Calculated properties

When CsCuTc2O8 [#147] is calculated with DFT (r2SCAN), the electron density of states mass is 3.8 m_e, the effective density of conduction states at 300 K is 1.8e+20 per cm³, the distance to the next conduction band is 0.24 eV, the hole mass is 5.7 m_e, the hole density of states mass is 12 m_e and the effective density of valence states at 300 K is 1e+21 per cm³.